When K2Na2TiTe4 (space group No. 21) ((100)-plane biaxial strain: +1%) is calculated with DFT-HSE06, the calculated smallest direct gap is 2.232 eV, the strain energy is 0.347 meV atom⁻¹ and the average in-plane stress (tensile positive) is 0.133 GPa.